First-principles data

Crystal  Symmetry  Method  Formation enthalpy [eV per atom]
orthorhombic LiCaCu2Al2  Cmmm  DFT-PBEsol  -0.23
rhombohedral RbScTe2  R-3m  r2SCANh  -1.51
trigonal In2GeS2  P-3m1  optB86b-vdW  -0.43
Sc15WRu8OsPt7  R3m  DFT-r2SCAN  -0.90
tetragonal Mg3Pt4Au2Ga2Bi  I4/mmm  DFT-r2SCAN  -0.60
BaNiCu4  P-6m2  DFT-r2SCAN  0.05
rhombohedral Sc2MnCo3  R-3m  DFT-r2SCAN  -0.28
trigonal Pb7Bi3Te8  P-3m1  DFT-r2SCAN  -0.37
rhombohedral Sc2Mo3O12 (scandium molybdate)  R-3c  DFT-r2SCAN  -2.68
tetragonal CaIr2GaAl  P4/nmm  r2SCAN+rVV10  -0.79
triclinic La2Y68Hf3Mo11O144  P-1  DFT-r2SCAN  -3.58
rhombohedral SrThO3 (strontium thorate)  R3c  DFT-r2SCAN  -3.62
orthorhombic KCuBeTiSe3S  Ama2  DFT-r2SCAN  -1.10
triclinic Ca16Hf15TeO48  P1  DFT-r2SCAN  -3.54
rhombohedral SrLa3W3ReN12  R3  DFT-r2SCAN  -1.03
CrMoO6  P21/m  r2SCAN+U+rVV10  -1.62
rhombohedral Li6Mg5Ni14Cu4Bi16  R-3m  r2SCAN+rVV10  -0.11
trigonal Ba2NdFe3O9  P-3c1  r2SCAN+U  -2.37
orthorhombic AsP2  Cmc2_1  DFT-r2SCAN  0.04
hexagonal Fe4GaSb  P-62m  DFT-r2SCAN  0.07
triclinic Cs4Cd6S9  P1  DFT-r2SCAN  -0.98
tetragonal LiEuN  P4_2/mmc  DFT-r2SCAN  -0.77
NaLiSnTe2  Pnma  r2SCAN+rVV10  -0.77
tetragonal Sc2CF  I4_1/amd  DFT-r2SCAN  -1.80